{"formula": "SiH2Cl2 adsorbed on Si-terminated IrSi(011) (axes b < a < c) with 5.1 F per nm² adsorbed beforehand", "case": "A = 1.57 nm²", "xc": "rev-vdW-DF2", "remark": "this method missed its lab check on clean surfaces; it may split as it lands", "chemisorption or physisorption energy (negative if bound) [eV]": -0.61}
{"formula": "wurtzite GaN", "sg": "P63mc", "case": "Be on Ga's site next to Ca on Ga's site, net spin 0 μB at charge 0 and 1 μB at charge -1", "xc": "HISS", "remark": "one vibration describes it poorly; such values missed their lab check", "ħΩ (charge 0, 0/-1 configuration coordinate) [meV]": 60, "ħΩ (charge -1, 0/-1 configuration coordinate) [meV]": 59}
{"formula": "zinc-blende SiGe", "case": "substitutional Cr impurity at the Si site, ordered alloy, charge 0, total spin 1, pseudo-Td", "xc": "DD-PBE0 on HSE06 geometries", "remark": "may be spin-contaminated", "N↑ − N↓ summed over all Cr atoms [electrons]": 3.18, "N↑ − N↓ summed over all Ge atoms [electrons]": -0.84, "N↑ − N↓ summed over all Si atoms [electrons]": -0.34}
{"formula": "thermal ALD of NiSi on Ni/Si-terminated NiSi(010) (axes b < a < c) from NiCl2, then SiH3Cl", "case": "doses: 10 Pa for 2 s then 100 Pa for 10 s, with 5 s purges", "xc": "a mean-field microkinetic model on rev-vdW-DF2 (worse than guessing on published processes)", "remark": "this model missed its lab check; growth may be false or begin too cold, as the functionals may put it too far downhill; growth from the precursor alone may be false; some by-products' volatility is assumed; saturation is unsure, as dense layers rebuild the surface; by-products leave only because the model's crowding weakens their binding; self-limited growth, off the film's composition; the amount may depend on the film's assumed reach; growth may be false, as a reactant would probably just condense", "net Ni deposition per ALD cycle at 100 °C [atoms/nm²]": 22, "net Si deposition per ALD cycle at 100 °C [atoms/nm²]": 43, "net Ni deposition per ALD cycle at 200 °C [atoms/nm²]": 28, "net Si deposition per ALD cycle at 200 °C [atoms/nm²]": 56}